Formula; Space group; Theory; WF [eV]
Hf5TaC6(131); C2/m, no. 12; r2SCAN; 3.7